Calculated properties

silicon carbide (No. 186), B_i at the C core of the vacancy-type Frank partial, 4H, 1/4[0001] Burgers vector, ⟨11-20⟩ line, (0001) fault, lowest core configuration found, one defect per 12.3 Å of dislocation line / r2SCAN (remark: not checked against measurements) / +2/0 charge-state transition energy at the dislocation core, referenced to the bulk valence band edge: 0.66 eV / bulk defect level (+3/+2) above E$_v$: 0.56 eV / bulk defect level (+2/+1) above E$_v$: 1.12 eV / bulk defect level (+1/-1) above E$_v$: 2.16 eV
gallium(III) arsenide (No. 216), Zn_i at the Ga core of the perfect 60° dislocation, Burgers vector 1/2⟨110⟩, line along ⟨110⟩, glide plane (111), core structure: glide set, with a 5/7 ring and a single period, one defect per 16.0 Å of line / r2SCAN (remark: not checked against measurements) / 0/-2 charge-state transition energy at the dislocation core, referenced to the bulk valence band edge: 0.55 eV / bulk defect level (+2/0) above E$_v$: 0.55 eV
zinc sulphide (No. 216), N_S substitutional defect at a 30° Shockley partial with S core, Burgers vector 1/6⟨112⟩, line along ⟨110⟩, glide plane (111), core structure: glide set, unreconstructed, one defect per 15.2 Å of line / r2SCAN (remark: not checked against measurements; includes the potential of a charged line, which depends on the cell) / +1/0 charge-state transition energy at the dislocation core, referenced to the bulk valence band edge: 1.19 eV / 0/-1 charge-state transition energy at the dislocation core, referenced to the bulk valence band edge: 1.55 eV
silicon (No. 227), F interstitial at the perfect screw (0°) dislocation, Burgers vector 1/2⟨110⟩, line along ⟨110⟩, core structure: glide set, reconstructed with a double period, one defect per 15.4 Å of line / r2SCAN (remark: not checked against measurements) / +1/0 charge-state transition energy at the dislocation core, referenced to the bulk valence band edge: 0.37 eV / bulk defect level (+1/-1) above E$_v$: 0.56 eV
aluminum antimonide (No. 216), C_Sb at the Al core of the 30° Shockley partial dislocation, Burgers vector 1/6⟨112⟩, line along ⟨110⟩, glide plane (111), core structure: glide set, with its core atoms paired along the line, one defect per 17.5 Å of line / r2SCAN (remark: not checked against measurements; includes the potential of a charged line, which depends on the cell) / +1/-1 charge-state transition energy at the dislocation core, referenced to the bulk valence band edge: 0.50 eV
gallium(III) nitride (No. 186), Ga-site Cu at an a-type TED, Burgers vector 1/3⟨11-20⟩, line along [0001], glide plane (1-100), core structure: 8 ring, one defect per 10.4 Å of line / HSE06 on r2SCAN geometries (remark: not checked against measurements) / bulk defect level (-1/-2) above E$_v$: 2.94 eV